Formula; Symmetry; Functional; net spin moment [μB per atom]
intermetallic WCo5; Cmmm, orthorhombic; PBEsol+SOC; 0.8
SnMn3STe3; P3m1, trigonal; r²SCAN; 1.9